Compound; Symmetry; Case; Theory; Conduction band minimum below the vacuum level [eV]
ordered Hf0.5Zr0.5O2 (1 0 0); #59; 3.6 Å slab; PBEsol; 2.51